C54 titanium digermanide, (010)-oriented surface, 6.4 Å film; DFT (r2SCAN); surface energy 1.26 J/m²